| compound | space group | system | functional | remark | total magnetic moment per atom [μB/atom] |
|---|---|---|---|---|---|
| intermetallic Ni3Ru | R-3m | - | DFT-r2SCAN | - | 0.63 |
| iron metagermanate | C2/c | - | HSE03 | - | 0.80 |
| Ba2CaOsO6 (barium calcium osmium oxide) | Fm-3m | - | DFT-PBE | not the ground state | 0.18 |
| CuMnO2 (copper manganese oxide) | P-1 | under 10 GPa | DFT-PBEsol | - | 0.00 |
| Fe4CoPt2Ni | Cm | -2.25% biaxial strain in the (001) plane | optB88-vdW | - | 1.64 |
| Li2FeO3 (lithium iron oxide) | C2/m | (001) plane strained biaxially by +1% | vdW-DF | - | 0.33 |
| intermetallic Fe6PtCu | P4/mmm | keeping the Fe6PtAu lattice | vdW-DF-cx | - | 2.02 |
| Co3Ni5B4 (cobalt nickel boride) | Amm2 | under 6 GPa | DFT-PBE | - | 0.14 |